Computed values

Q: What does r²SCAN give for an O atom (neighbours Ga at 1.82 Å (which has 3 O), Ga at 1.95 Å (5 O), In at 2.12 Å (5 O); 2.63 Å from the defect) at an O vacancy holding two H (charge 0; as two H on metals; the missing O was bonded to 2 Ga and 1 Zn; nearest metals Zn at 1.8 Å, Ga at 2.0 Å, Ga at 2.2 Å, In at 3.6 Å and Zn at 3.7 Å) in amorphous InGaZnO4 quenched at 270 K/ps (remark: such values missed their lab check; a learned potential made the glass; includes a lasting rearrangement of the glass)?
A: The quadrupole coupling C_Q of ¹⁷O is 3.93 MHz and the field-gradient asymmetry η is 0.62.